DFT results

compound	space group	functional	magnetization M [μB per atom]
tetragonal Sc2SiSe	I41/amd	HSE06	0.00
orthorhombic CaPdCu	Pnma	r2SCAN+rVV10	0.00